Simulation summary

We ran r²SCAN on the (013) surface of HfTiRe [Imma] and found that its γ_surf is 2.6 J m⁻².
We ran r2SCAN+rVV10 on the (001) surface of Ta5W3 [P4/mmm] and found that its γ_surf is 3.2 J m⁻².
When the (001) surface of InAsSe [C2/m] is calculated with r2SCAN+rVV10, the γ_surf is 0.1 J m⁻².
When the (011) surface of NdCuS₂ [No. 14] is calculated with r2SCAN+rVV10, the γ_surf is 0.8 J m⁻².
When the (112̄0) surface of NiPtO₂ [No. 166] is calculated with r²SCAN, the γ_surf is 1.4 J m⁻².
When the (110) surface of Ag₁₆InAl₁₅Se₈S₂₄ [No. 1] is calculated with r²SCAN, the γ_surf is 0.6 J m⁻².
When the (210) surface of FeB-type LaCu is calculated with r²SCAN, the γ_surf is 0.9 J m⁻².
We ran r2SCAN+rVV10 on the (301) surface of KAg₂SbS₄ [No. 121] (remark: perhaps lowered by a distortion) and found that its γ_surf is 0.4 J m⁻².
We ran r²SCAN on the (201) surface of TaFePd6 [P4/mmm] and found that its γ_surf is 1.8 J m⁻².
When the (311̄) surface of Fe₇Ti₃O₁₅ [No. 9] is calculated with r²SCAN (remark: may be polar), the γ_surf is 1.1 J m⁻².
We ran r²SCAN on the (210) surface of LuCuO₃ [No. 62] (remark: may be polar) and found that its γ_surf is 1.4 J m⁻².
When the (101) surface of Mn₂Fe₃Al₄ [No. 12] is calculated with r²SCAN, the γ_surf is 1.8 J m⁻².
When the (131) surface of LaY₂Te₄ [No. 63] is calculated with r2SCAN+rVV10, the γ_surf is 0.6 J m⁻².
We ran r2SCAN+rVV10 on the (111) surface of PdGa₃(NO₂)₄(NO₃)₁₆ [No. 5] (remark: perhaps lowered by a distortion) and found that its γ_surf is 0.3 J m⁻².
When the (011) surface of Zr₂Ga₃ [No. 43] is calculated with PBEsol, the γ_surf is 1.9 J m⁻².
When the (0001) surface of LiAu₃Ga₃ [No. 160] is calculated with r²SCAN, the γ_surf is 0.6 J m⁻².
We ran PBEsol on the (11-1) surface of Ta5NbC4 [C2/m] and found that its γ_surf is 3.0 J m⁻².
When the (0001) surface of BiScTe₃ [No. 160] is calculated with r2SCAN+rVV10, the γ_surf is 0.2 J m⁻².
When the (131) surface of Hf₄O [No. 64] is calculated with r²SCAN, the γ_surf is 2.2 J m⁻².
When the (101) surface of Ag₂MgSiS₄ [No. 7] is calculated with r²SCAN, the γ_surf is 0.5 J m⁻².
We ran r²SCAN on the (11-20) surface of Ra2Pb(AsO4)2 [R-3m] and found that its γ_surf is 0.6 J m⁻².
We ran r²SCAN on the (010) surface of La11LuY12O24(O2)12 [Cm] and found that its γ_surf is 1.1 J m⁻².
We ran r2SCAN+rVV10 on the (010) surface of Tl2MnCl4 [P21/m] and found that its γ_surf is 0.2 J m⁻².
When the (001) surface of BaNb₇O₉ [No. 123] is calculated with PBEsol, the γ_surf is 1.1 J m⁻².
We ran r2SCAN+rVV10 on the (101̄2) surface of Ti₂PbC [No. 194] and found that its γ_surf is 1.8 J m⁻².
When the (110) surface of Mn₃Ni₁₂Sb [No. 229] is calculated with r²SCAN, the γ_surf is 2.1 J m⁻².
When the (0001) surface of C14 Laves phase ZrTc₂ is calculated with PBEsol, the γ_surf is 2.8 J m⁻².
When the (110) surface of ThRhSi3 [I4mm] is calculated with r²SCAN, the γ_surf is 1.4 J m⁻².
We ran r²SCAN on the (111) surface of Ta₄AlGe [No. 97] and found that its γ_surf is 2.4 J m⁻².
We ran r²SCAN on the (101) surface of Zn₂Sn₂AsP₃ [No. 5] and found that its γ_surf is 0.8 J m⁻².
When the (130) surface of V₆SiC₄ [No. 63] is calculated with r²SCAN, the γ_surf is 1.8 J m⁻².
We ran r²SCAN on the (210) surface of Sr2BN2F [Pnma] and found that its γ_surf is 0.6 J m⁻².